DFT results

With Meep, on r2SCAN with the gap of HSE06, we obtain for LuHf3NiIr3Bi4 in R3m a wire-grid extinction ratio at 365 nm of 46.9 dB and a wire-grid transmittance at 365 nm of 59 %.
With Meep, on r2SCAN, we obtain for rhombohedral Al4RhSi2Sr in R-3m a wire-grid extinction ratio at 365 nm of 28.0 dB and a wire-grid transmittance at 365 nm of 65 %.